DFT results

Ti4Ru5In [P4/mmm] / r²SCAN / (ρλ)_max (worst transport axis) 37.0 ×10⁻¹⁶ Ω m²
NpHIBr [R3m] / r2SCAN+rVV10 / electric field gradient Vzz at H -0.42 ×10²¹ V/m² / asymmetry parameter of the electric field gradient at H 0.04 / H quadrupolar coupling magnitude 0.029 MHz / H NQR frequency ν_NQR (highest line) 0.022 MHz / electric field gradient Vzz at I 8.58 ×10²¹ V/m² / asymmetry parameter of the electric field gradient at I 0.02
KCeAgSe3 [P21/m] / r2SCAN+rVV10 / average Bader volume of K 21.7 Å3 / average Bader volume of Ag 20.1 Å3 / average Bader volume of Ce 19.4 Å3 / average Bader volume of Se 36.0 Å3
Ru2GaSn [Fm-3m] / r²SCAN / 5s orbital population per Sn atom (occupied states) 1.1 / centroid of the occupied Sn 5s PDOS (EF = 0) -8.64 eV / 5p orbital population per Sn atom (occupied states) 2.4 / centroid of the occupied Sn 5p PDOS (EF = 0) -4.32 eV
ScNb2B4 [Immm] / r²SCAN / electric field gradient Vzz at Sc 1.22 ×10²¹ V/m² / asymmetry parameter of the electric field gradient at Sc 0.18 / Sc quadrupolar coupling magnitude 6.47 MHz / Sc NQR frequency ν_NQR (highest line) 1.38 MHz / electric field gradient Vzz at Nb 5.35 ×10²¹ V/m² / asymmetry parameter of the electric field gradient at Nb 0.48
Ta2ZnC [P63/mmc] / r²SCAN / 11 component of the elastic stiffness tensor in Voigt notation 355 GPa / 12 component of the elastic stiffness tensor in Voigt notation 159 GPa / 13 component of the elastic stiffness tensor in Voigt notation 120 GPa / 33 component of the elastic stiffness tensor in Voigt notation 283 GPa / 44 component of the elastic stiffness tensor in Voigt notation 129 GPa
Mg3Ta6O11 [P-3m1] / r²SCAN / K0 204 GPa
Ca11InP9 [Iba2] / r²SCAN / average Bader volume of Ca 14.2 Å3 / average Bader volume of In 20.6 Å3 / average Bader volume of P 34.6 Å3